Compound, Space group, Case, Theory, Remark, Semilocal ionisation energy [eV], Semilocal electron affinity [eV]
Ga2AlN3, Cmc21, (100) surface, r²SCAN, -, 6.23, 3.04
AgGa₃P₂Te₂, P4̄m2, "(001) surface, atoms: as cut", r2SCAN+rVV10, -, 2.90, 2.42
Al5As3S3, Cm, (010) surface, r2SCAN+rVV10, -, 6.05, 4.11
Rb₂SnO₂S, Cmcm, "(110) surface, atoms: as cut, against: Si", r2SCAN+rVV10, -, 3.11, 0.35
RbSmGeSe₄, P2₁2₁2₁, "(001) surface, atoms: as cut", r2SCAN+rVV10, 4f levels left out, 3.42, 1.48
ordered Mg₀.₇₅Zn₀.₂₅Te, P4̄3m, "(110) surface, atoms: as cut", r2SCAN+rVV10, from the mean of two faces 0.4 eV apart, 5.23, 2.82
AgTaWO₆, Ima2, (110) surface, r2SCAN+rVV10, a learned potential puts a cut that couldn't be used 0.76 J/m² lower; the crystal distorts in a learned potential, 4.57, 2.03
NaYHgS₃, Cmcm, (130) surface, r2SCAN+rVV10, the crystal distorts in a learned potential, 5.27, 3.39
BaPr₂NiO₅, Immm, (100) surface, r2SCAN+U+rVV10, 4f levels left out, 3.93, 1.47
AgCdAlTe3, C2221, (110) surface, r2SCAN+rVV10, -, 5.16, 3.70
Bi₂Mg₄O₉, P3̄c1, (011̄2) surface, r2SCAN+rVV10, -, 6.84, 4.97
TlTbSe₂, R3̄m, "(101̄4) surface, against: GaAs", r2SCAN+rVV10, 4f levels left out, 4.22, 2.79